DFT results

[r²SCAN] PtTl2 in I4/mcm: formation energy = -0.1 eV/atom
[r²SCAN] SrPtZn2 in Pnma: modulus of rigidity (G) = 26.8 GPa, Young's modulus = 72.3 GPa, Poisson's ratio ν = 0.35, density = 8.41 g/cc, bulk modulus = 78.5 GPa, universal elastic anisotropy index = 0.42
[r²SCAN] Ag4InGa2 in Cmmm: formation energy = 0.0 eV/atom
[r2SCAN+rVV10] Li2TcBr6 in R-3: main component V_zz of the EFG tensor at Li = 0.00 ×10²¹ V/m², main component V_zz of the EFG tensor at Tc = -0.21 ×10²¹ V/m², Tc quadrupolar asymmetry parameter η_Q = 0.69, magnitude of the Tc quadrupole coupling constant = 0.659 MHz, frequency of the uppermost Tc NQR line = 0.106 MHz, main component V_zz of the EFG tensor at Br = 30.2 ×10²¹ V/m²